DFT results

- HgSb$_{2}$(110) surface (space group I4$_{1}$/amd, No. 141), 8.2-Å-thick slab: HSE12s ionisation energy 4.50 eV
- Al$_{4}$Ir$_{2}$Cu (space group P4/mmm, No. 123): r²SCAN heat of formation -0.66 eV/atom
- 6R-calcium disilicide, scandium at the calcium position, on 1 of 8 sublattice sites: optB88-vdW density of states N(E) averaged over approximately E$_{F}$ ± 0.4 eV 0.265 states/eV per atom
- SbSeCl (space group R$\bar{3}$m, No. 166), two-dimensional (2D) nanosheet, 2-layer: r2SCAN+D4 m$_{e}$* 0.19 m₀